First-principles data

an orthorhombic Al5Ni2Co2Ru(0 1 0) slab (Amm2) (6.0 Å film) was studied in HSE06, where its computed band gap equals 0.00 eV.
A (10-10) film of Hf3RhCo2Al3 (about 12 Å thick (on the ordered crystal's own axes), with Zr for the outermost Hf) was studied in HSE06, where its computed band gap equals 0.00 eV.
The (100) surface of Zr2ZnAl (I4/mmm) (6.4 Å film) was studied in HSE06, where its computed band gap equals 0.00 eV.
Within HSE12s, an orthorhombic Zr2BN(0 0 1) slab (Cmcm) (9.5 Å film) is found to have a computed band gap of 0.00 eV.
Within HISS, a trigonal BiIr2O6(11-20) slab (P-31m) (5.3 Å film) (remark: not the ground state; doubtful) is found to have a computed band gap of 0.84 eV.
Within PBEsol, tetragonal Pd2TiZr (P4/mmm) is found to have a computed band gap of 0.00 eV.
a hexagonal Au3Rh2Y3(10-10) slab (P-62m) (18.5 Å film) was studied in HSE06, where its computed band gap equals 0.00 eV.
Within HSE06, a tetragonal CuRh4(1 1 0) slab (I4/m) (4.2 Å film) is found to have a computed band gap of 0.00 eV.
Within r2SCAN, a monoclinic AgPtO2(0 0 1) slab (P2/m) (19.5 Å film) is found to have a computed band gap of 0.00 eV.
Within HSE06, a rhombohedral ZnHg2MgTe4(11-20) slab (R3m) (11.3 Å film) is found to have a computed band gap of 1.65 eV.
a cubic Ir3W(1 1 1) slab (Pm-3m) (8.9 Å film) was studied in r2SCAN+rVV10, where its computed band gap equals 0.00 eV.
monoclinic CoBaSeSO8 (Cm) was studied in PBEsol+DMFT, where its computed band gap equals 3.83 eV.